Simulation summary

Y3PbS4 in Pm-3m, #221 by GGA-PBEsol => energy of formation -1.64 eV/atom